Pd1 Pt2 [I4/mmm]
functional: optB88-vdW
DOS within ~0.2 eV of E_F: 2.001 states/eV per atom
mean Fermi speed: 3.194 10⁵ m/s